First-principles data

Within r2SCAN+U, Co3TeO8 (space group R-3m) is found to have a site moments (Co) of 0.17 μB.
Within DFT-r2SCAN, In3Mg4 (space group I4/mmm) is found to have an interband ε2 (3 eV) of 5.1 and an interband ε2 (5 eV) of 0.85.
Within DFT-r2SCAN, NiCo3 (space group P6_3/mmc) is found to have an interband ε2 (0.5 eV) of 54, an interband ε2 (0.75 eV) of 32, an interband ε2 (1 eV) of 24, an interband ε2 (1.25 eV) of 33, an interband ε2 (1.5 eV) of 43 and an interband ε2 (2 eV) of 36.
Within r2SCAN+U, MnCdPbF6 (space group P-31c) is found to have a volume of 16 Å³/atom.